Simulation summary

formula	method	theoretical density [g/cc]	energy above the convex hull of competing phases [meV per atom]	cohesive energy [eV/atom]
sulvanite-type Cu3VTe4	r²SCAN	6.06	-49	3.48